Computed values

Task: estimate the r2SCAN+D3(BJ)-ATM result for the (1 0 0) surface plane of SrGaAlSe4 (No. 125) (7.7 Å thick film).
Answer: ionization energy 6.40 eV

Q: What does GW (G0W0 from r2SCAN) give for RbTlS (C2/m)?
A: The computed E_gap is 2.39 eV.

Q: What does r²SCAN give for Hf3Zr3VBi2 (No. 157) (remark: doubtful: the average over energy may be far from the value at the Fermi level itself, and can even change the other way)?
A: The D(E) averaged from about 0.4 eV below to about 0.4 eV above E_F is 0.755 states/eV per atom.

Task: estimate the MACE-MPA-0 (machine-learned potential) result for the (1 0 0) surface plane of Pt8In (No. 139) (4.2 Å thick film).
Answer: specific surface energy 1.94 J/m2

Q: What does MACE-MPA-0 (machine-learned potential) give for ZnCdAc4O8 (Cmmm)?
A: The enthalpy of formation is -2.74 eV per atom.

Q: What does HSE06 give for Hf3Ti3Ge2Si (No. 189)?
A: The D(E) averaged from about 0.2 eV below to about 0.2 eV above E_F is 0.368 states/eV per atom.

Q: What does mTASK give for the neutral Br vacancy in Cu2TeBr6 (No. 148) (simulation box of 36 atoms)?
A: The total magnetic moment per cell is 1 μB and the maximum local spin moment is 0.341 μB.

Q: What does HSE06 give for the (0 1 0) surface plane of BaCuBiSe3 (No. 11) (10.4 Å thick film)?
A: The computed direct gap E_g,dir is 1.626 eV.

Q: What does r2SCAN+D3(BJ)-ATM give for a Si dopant on a Ga site (site 3 of 3) in ScCu4Ga3O8 (No. 10) (1/6 substitution)?
A: The computed largest gap near E_F is 1.141 eV and the computed HOMO-LUMO energy gap ΔE_HL is 0.000 eV.

Q: What does mBJ give for CaAgAuSiS4 (No. 5)?
A: The hole effective mass (harmonic mean over directions) is 0.528 m0 and the median optical excitation energy is 6.677 eV.

Q: What does PBEsol+DMFT give for the (0 0 1) surface plane of Pd5Ag2 (No. 15) (3.6 Å thick film)?
A: The largest long-lived d-shell local moment in the paramagnetic state is 0.116 μB, the maximum instantaneous local moment of a d shell is 0.642 μB and the mass enhancement factor is 1.223.

Task: estimate the GGA-PBEsol result for P substituting for S (site 2 of 3) in MgS (P63mc) (1 in 24).
Answer: computed largest gap near E_F 2.283 eV and computed HOMO-LUMO energy gap ΔE_HL 0.000 eV

Task: estimate the GGA-PBEsol result for Sc2SnN (No. 194).
Answer: D(E) averaged from about 0.2 eV below to about 0.2 eV above E_F 0.306 states/eV per atom, Voigt–Reuss–Hill shear modulus 80.29 GPa, Young's modulus E in the Hill approximation 196.1 GPa, single-crystal elastic constant C11 231.0 GPa, single-crystal elastic constant C12 68.75 GPa and single-crystal elastic constant C13 56.53 GPa

Q: What does HSE06+D3(BJ) give for an Ir dopant on a Si site (site 2 of 2) in SiSe2 (silicon diselenide) (No. 14) (1/8 substitution) (remark: doubtful: this method may have relaxed the cell to another structure than the given one)?
A: The energy of substitution is 2.54 eV.

Q: What does PBEsol+D3(BJ) give for the (1 0 0) surface plane of KP (potassium monophosphide) (No. 19) (9.0 Å thick film) (remark: doubtful: it includes the strain energy of another functional's geometry)?
A: The specific surface energy is 0.64 J/m2.

Q: What does GGA-PBEsol give for the neutral Ta vacancy (site 2 of 3) in Ta5Nb6Pd (No. 71) (simulation box of 24 atoms) (remark: doubtful: it relaxed to a cell whose proportions differ from the given one's by over 8%)?
A: The D(E) averaged from about 0.4 eV below to about 0.4 eV above E_F is 1.047 states/eV per atom.

Task: estimate the r²SCAN result for the (101) surface of Ba2Zn (I4/mcm) (11.0 Å film).
Answer: specific surface energy 0.41 J/m2

Q: What does r²SCAN give for LaTa2Ru3 (No. 123)?
A: The volume is 17.9 Å^3/atom.

Q: What does GGA-PBEsol give for S substituting for N (site 1 of 2) in In4N2PAs (P1) (1 in 8)?
A: The energy of substitution is -2.03 eV.

Task: estimate the r2SCAN+rVV10 result for the (1 1 0) surface plane of Ta8Cr (No. 139) (20.6 Å thick film).
Answer: workfunction 4.96 eV

Q: What does r²SCAN give for the neutral As vacancy in Cr3As (No. 223) (simulation box of 32 atoms)?
A: The D(E) averaged from about 0.4 eV below to about 0.4 eV above E_F is 0.813 states/eV per atom.

Q: What does GGA-PBEsol give for the (1 0 0) surface plane of Zr2IrZn (No. 11) (10.1 Å thick film)?
A: The workfunction is 4.25 eV.

Task: estimate the r²SCAN result for Sn2OF5 (No. 12).
Answer: computed largest gap near E_F 2.545 eV and computed HOMO-LUMO energy gap ΔE_HL 2.545 eV

Q: What does r²SCAN give for the (1 1 0) surface plane of LaSc5Rh4 (No. 123) (9.1 Å thick film)?
A: The specific surface energy is 1.41 J/m2.

Task: estimate the r2SCAN+rVV10 result for Sb substituting for Ge in Ge2As2Te5 (P-3m1) (1 in 8).
Answer: a 4.122 Å, c-axis length 16.93 Å, ⟨d_NN⟩ (dopant site, 6-fold coordination) 3.025 Å and per-atom volume change ΔV/V_0 0.710 %

Q: What does GGA-PBEsol give for Zn substituting for Ni (next to 2 Co, 2 Mn, 6 Ni and 2 Pd) in MnCoPd3Ni3 (P4mm) (1 in 12)?
A: The energy of substitution is -0.43 eV.

Task: estimate the r²SCAN result for BaZnIn4 (P21/m).
Answer: D(E) averaged from about 0.4 eV below to about 0.4 eV above E_F 0.387 states/eV per atom

Q: What does HISS give for the (1 0 0) surface plane of RbLi2F3 (No. 139) (3.9 Å thick film)?
A: The CBM depth below vacuum is 0.76 eV.

Task: estimate the EAM (force field) result for Pt3Ag5 (No. 123).
Answer: lowest ω_opt(Γ) (< 0 if imaginary) 34.59 cm^-1

Task: estimate the GGA-PBEsol result for the (11-20) surface plane of CsSrBiBr6 (No. 149) (3.8 Å thick film).
Answer: CBM depth below vacuum 3.89 eV

Task: estimate the GGA-PBEsol result for the (11-20) surface plane of CoNiCu2 (No. 166) (4.9 Å thick film).
Answer: average distance from each atom to its closest neighbor 2.374 Å, film thickness (nucleus to nucleus) 3.658 Å and closest atom–atom distance 2.301 Å

Q: What does r²SCAN give for a Sn dopant on an In site in La2InBi5 (No. 65) (1/4 substitution)?
A: The D(E) averaged from about 0.4 eV below to about 0.4 eV above E_F is 0.558 states/eV per atom.